According to r²SCAN with spin–orbit coupling, valence-band holes in orthorhombic SrAlO(BO$_{3}$) (space group Pccn) (remark: The holes are so heavy that they may hop rather than move in bands, which the calculation assumes) has a (S²σ/τ)_max at T = 300 K of 9.7 ×10¹⁰ W/(m K² s). According to r²SCAN with spin–orbit coupling, valence-band holes in orthorhombic lanthanum yttriate (space group Pnma) has a (S²σ/τ)_max at T = 600 K of 26 ×10¹⁰ W/(m K² s) and a (S²σ/τ)_max at T = 900 K of 27 ×10¹⁰ W/(m K² s). At the HSE06 with spin–orbit coupling level, conduction electrons in monoclinic MgTi$_{2}$O$_{2}$(PO$_{4}$)$_{2}$ (space group P2$_{1}$/c) (remark: The electrons are so heavy that they may hop rather than move in bands, which the calculation assumes) shows a (S²σ/τ)_max at T = 300 K of 6.6 ×10¹⁰ W/(m K² s), a (S²σ/τ)_max at T = 600 K of 8.5 ×10¹⁰ W/(m K² s) and a (S²σ/τ)_max at T = 900 K of 9.0 ×10¹⁰ W/(m K² s). At the r²SCAN with spin–orbit coupling level, holes in SrCa2O3 (space group P-3m1) shows a (S²σ/τ)_max at T = 300 K of 22 ×10¹⁰ W/(m K² s).